## lakargiite (calcium zirconium trioxide)
DFT-HSE06 results
phonon thermal conductivity along a at 300 K from the BTE with HSE06 force constants: 3.98 W m-1 K-1
lattice thermal conductivity along the b axis at 300 K from the Boltzmann transport equation with HSE06: 4.64 W m-1 K-1
c-axis lattice thermal conductivity at 300 K from the Boltzmann transport equation with HSE06: 4.52 W m-1 K-1
phonon mean-free-path at a normalised accumulated thermal conductivity of 0.5 at 300 K (Peierls–Boltzmann equation, HSE06): 24.2 nm
average lattice thermal conductivity without isotope scattering at 300 K from the Boltzmann transport equation using HSE06: 4.41 W m-1 K-1
4ph share of the total scattering rate of heat-carrying phonons at 300 K (HSE06 phonon BTE): 14.7 %
expt.: thermal conductivity 4.6 W/(m K) (commercial dielectric ceramic grade)

## ZnZrNb2O8 (P2)
DFT-HSE06 results
phonon thermal conductivity along a at 300 K from the BTE with HSE06 force constants: 3.40 W m-1 K-1
lattice thermal conductivity along the b axis at 300 K from the Boltzmann transport equation with HSE06: 2.22 W m-1 K-1
c-axis lattice thermal conductivity at 300 K from the Boltzmann transport equation with HSE06: 4.47 W m-1 K-1
phonon mean-free-path at a normalised accumulated thermal conductivity of 0.5 at 300 K (Peierls–Boltzmann equation, HSE06): 15.7 nm
average lattice thermal conductivity without isotope scattering at 300 K from the Boltzmann transport equation using HSE06: 3.38 W m-1 K-1
4ph share of the total scattering rate of heat-carrying phonons at 300 K (HSE06 phonon BTE): 9.3 %

## rhombohedral tetraaluminium tricarbide (R-3m)
DFT-HSE06 results
phonon thermal conductivity along a at 300 K from the BTE with HSE06 force constants: 29.58 W m-1 K-1
lattice thermal conductivity along the b axis at 300 K from the Boltzmann transport equation with HSE06: 29.58 W m-1 K-1
c-axis lattice thermal conductivity at 300 K from the Boltzmann transport equation with HSE06: 28.88 W m-1 K-1
phonon mean-free-path at a normalised accumulated thermal conductivity of 0.5 at 300 K (Peierls–Boltzmann equation, HSE06): 55.4 nm
average lattice thermal conductivity without isotope scattering at 300 K from the Boltzmann transport equation using HSE06: 29.40 W m-1 K-1
4ph share of the total scattering rate of heat-carrying phonons at 300 K (HSE06 phonon BTE): 3.9 %

## LiYSiO4 (P21/c)
DFT-HSE06 results
phonon thermal conductivity along a at 300 K from the BTE with HSE06 force constants: 7.77 W m-1 K-1
lattice thermal conductivity along the b axis at 300 K from the Boltzmann transport equation with HSE06: 6.53 W m-1 K-1
c-axis lattice thermal conductivity at 300 K from the Boltzmann transport equation with HSE06: 5.62 W m-1 K-1
phonon mean-free-path at a normalised accumulated thermal conductivity of 0.5 at 300 K (Peierls–Boltzmann equation, HSE06): 40.0 nm
average lattice thermal conductivity without isotope scattering at 300 K from the Boltzmann transport equation using HSE06: 6.53 W m-1 K-1
4ph share of the total scattering rate of heat-carrying phonons at 300 K (HSE06 phonon BTE): 4.0 %

## Sr2Mn2O5 (Pbam)
DFT-HSE06 results
remark: without scattering by spins
phonon thermal conductivity along a at 300 K from the BTE with HSE06 force constants: 4.35 W m-1 K-1
lattice thermal conductivity along the b axis at 300 K from the Boltzmann transport equation with HSE06: 4.04 W m-1 K-1
c-axis lattice thermal conductivity at 300 K from the Boltzmann transport equation with HSE06: 6.24 W m-1 K-1
average lattice thermal conductivity without isotope scattering at 300 K from the Boltzmann transport equation using HSE06: 4.90 W m-1 K-1
κ_L along the highest-κ_L direction (BTE, HSE06, 300 K): 6.24 W m-1 K-1

## Ga3AlO6 (R-3)
DFT-HSE06 results
phonon thermal conductivity along a at 300 K from the BTE with HSE06 force constants: 11.06 W m-1 K-1
lattice thermal conductivity along the b axis at 300 K from the Boltzmann transport equation with HSE06: 11.06 W m-1 K-1
c-axis lattice thermal conductivity at 300 K from the Boltzmann transport equation with HSE06: 14.15 W m-1 K-1
phonon mean-free-path at a normalised accumulated thermal conductivity of 0.5 at 300 K (Peierls–Boltzmann equation, HSE06): 80.9 nm
average lattice thermal conductivity without isotope scattering at 300 K from the Boltzmann transport equation using HSE06: 12.16 W m-1 K-1
4ph share of the total scattering rate of heat-carrying phonons at 300 K (HSE06 phonon BTE): 4.7 %

## Cu2GeSeS2 (Imm2)
DFT-HSE06 results
phonon thermal conductivity along a at 300 K from the BTE with HSE06 force constants: 4.20 W m-1 K-1
lattice thermal conductivity along the b axis at 300 K from the Boltzmann transport equation with HSE06: 3.38 W m-1 K-1
c-axis lattice thermal conductivity at 300 K from the Boltzmann transport equation with HSE06: 2.96 W m-1 K-1
phonon mean-free-path at a normalised accumulated thermal conductivity of 0.5 at 300 K (Peierls–Boltzmann equation, HSE06): 98.3 nm
average lattice thermal conductivity without isotope scattering at 300 K from the Boltzmann transport equation using HSE06: 3.54 W m-1 K-1
4ph share of the total scattering rate of heat-carrying phonons at 300 K (HSE06 phonon BTE): 16.6 %

## Zn2SnGeN4 (Pmn21)
DFT-HSE06 results
phonon thermal conductivity along a at 300 K from the BTE with HSE06 force constants: 50.05 W m-1 K-1
lattice thermal conductivity along the b axis at 300 K from the Boltzmann transport equation with HSE06: 42.31 W m-1 K-1
c-axis lattice thermal conductivity at 300 K from the Boltzmann transport equation with HSE06: 49.33 W m-1 K-1
phonon mean-free-path at a normalised accumulated thermal conductivity of 0.5 at 300 K (Peierls–Boltzmann equation, HSE06): 401.0 nm
average lattice thermal conductivity without isotope scattering at 300 K from the Boltzmann transport equation using HSE06: 50.90 W m-1 K-1
4ph share of the total scattering rate of heat-carrying phonons at 300 K (HSE06 phonon BTE): 3.3 %

## MgMn2(PO4)2 (P-1)
DFT-HSE06 results
remark: without scattering by spins
phonon thermal conductivity along a at 300 K from the BTE with HSE06 force constants: 3.86 W m-1 K-1
lattice thermal conductivity along the b axis at 300 K from the Boltzmann transport equation with HSE06: 3.98 W m-1 K-1
c-axis lattice thermal conductivity at 300 K from the Boltzmann transport equation with HSE06: 3.22 W m-1 K-1
average lattice thermal conductivity without isotope scattering at 300 K from the Boltzmann transport equation using HSE06: 3.78 W m-1 K-1
κ_L along the highest-κ_L direction (BTE, HSE06, 300 K): 4.71 W m-1 K-1

## LaSiBO5 (P31)
DFT-HSE06 results
phonon thermal conductivity along a at 300 K from the BTE with HSE06 force constants: 3.41 W m-1 K-1
lattice thermal conductivity along the b axis at 300 K from the Boltzmann transport equation with HSE06: 3.41 W m-1 K-1
c-axis lattice thermal conductivity at 300 K from the Boltzmann transport equation with HSE06: 5.75 W m-1 K-1
phonon mean-free-path at a normalised accumulated thermal conductivity of 0.5 at 300 K (Peierls–Boltzmann equation, HSE06): 43.3 nm
average lattice thermal conductivity without isotope scattering at 300 K from the Boltzmann transport equation using HSE06: 4.22 W m-1 K-1
4ph share of the total scattering rate of heat-carrying phonons at 300 K (HSE06 phonon BTE): 4.6 %

## La2N2S (C2/c)
DFT-HSE06 results
phonon thermal conductivity along a at 300 K from the BTE with HSE06 force constants: 2.54 W m-1 K-1
lattice thermal conductivity along the b axis at 300 K from the Boltzmann transport equation with HSE06: 2.75 W m-1 K-1
c-axis lattice thermal conductivity at 300 K from the Boltzmann transport equation with HSE06: 2.84 W m-1 K-1
phonon mean-free-path at a normalised accumulated thermal conductivity of 0.5 at 300 K (Peierls–Boltzmann equation, HSE06): 20.8 nm
average lattice thermal conductivity without isotope scattering at 300 K from the Boltzmann transport equation using HSE06: 2.76 W m-1 K-1
4ph share of the total scattering rate of heat-carrying phonons at 300 K (HSE06 phonon BTE): 8.6 %

## AlSiCN (P3m1)
DFT-HSE06 results
phonon thermal conductivity along a at 300 K from the BTE with HSE06 force constants: 350.22 W m-1 K-1
lattice thermal conductivity along the b axis at 300 K from the Boltzmann transport equation with HSE06: 350.22 W m-1 K-1
c-axis lattice thermal conductivity at 300 K from the Boltzmann transport equation with HSE06: 240.51 W m-1 K-1
phonon mean-free-path at a normalised accumulated thermal conductivity of 0.5 at 300 K (Peierls–Boltzmann equation, HSE06): 494.3 nm
average lattice thermal conductivity without isotope scattering at 300 K from the Boltzmann transport equation using HSE06: 321.90 W m-1 K-1
4ph share of the total scattering rate of heat-carrying phonons at 300 K (HSE06 phonon BTE): 1.6 %

## RbInTe2 (I4/mcm)
DFT-HSE06 results
phonon thermal conductivity along a at 300 K from the BTE with HSE06 force constants: 0.48 W m-1 K-1
lattice thermal conductivity along the b axis at 300 K from the Boltzmann transport equation with HSE06: 0.48 W m-1 K-1
c-axis lattice thermal conductivity at 300 K from the Boltzmann transport equation with HSE06: 1.87 W m-1 K-1
phonon mean-free-path at a normalised accumulated thermal conductivity of 0.5 at 300 K (Peierls–Boltzmann equation, HSE06): 7.9 nm
average lattice thermal conductivity without isotope scattering at 300 K from the Boltzmann transport equation using HSE06: 0.95 W m-1 K-1
4ph share of the total scattering rate of heat-carrying phonons at 300 K (HSE06 phonon BTE): 20.1 %

## LiCaBi (Pnma)
DFT-HSE06 results
phonon thermal conductivity along a at 300 K from the BTE with HSE06 force constants: 3.40 W m-1 K-1
lattice thermal conductivity along the b axis at 300 K from the Boltzmann transport equation with HSE06: 3.28 W m-1 K-1
c-axis lattice thermal conductivity at 300 K from the Boltzmann transport equation with HSE06: 2.41 W m-1 K-1
phonon mean-free-path at a normalised accumulated thermal conductivity of 0.5 at 300 K (Peierls–Boltzmann equation, HSE06): 44.2 nm
average lattice thermal conductivity without isotope scattering at 300 K from the Boltzmann transport equation using HSE06: 3.06 W m-1 K-1
4ph share of the total scattering rate of heat-carrying phonons at 300 K (HSE06 phonon BTE): 11.0 %

## Mg2Sn3O8 (P63mc)
DFT-HSE06 results
phonon thermal conductivity along a at 300 K from the BTE with HSE06 force constants: 13.89 W m-1 K-1
lattice thermal conductivity along the b axis at 300 K from the Boltzmann transport equation with HSE06: 13.89 W m-1 K-1
c-axis lattice thermal conductivity at 300 K from the Boltzmann transport equation with HSE06: 6.70 W m-1 K-1
phonon mean-free-path at a normalised accumulated thermal conductivity of 0.5 at 300 K (Peierls–Boltzmann equation, HSE06): 97.6 nm
average lattice thermal conductivity without isotope scattering at 300 K from the Boltzmann transport equation using HSE06: 11.74 W m-1 K-1
4ph share of the total scattering rate of heat-carrying phonons at 300 K (HSE06 phonon BTE): 3.0 %

## Mg2CdTe3 (Cc)
DFT-HSE06 results
phonon thermal conductivity along a at 300 K from the BTE with HSE06 force constants: 5.45 W m-1 K-1
lattice thermal conductivity along the b axis at 300 K from the Boltzmann transport equation with HSE06: 5.04 W m-1 K-1
c-axis lattice thermal conductivity at 300 K from the Boltzmann transport equation with HSE06: 5.61 W m-1 K-1
phonon mean-free-path at a normalised accumulated thermal conductivity of 0.5 at 300 K (Peierls–Boltzmann equation, HSE06): 185.4 nm
average lattice thermal conductivity without isotope scattering at 300 K from the Boltzmann transport equation using HSE06: 5.39 W m-1 K-1
4ph share of the total scattering rate of heat-carrying phonons at 300 K (HSE06 phonon BTE): 16.6 %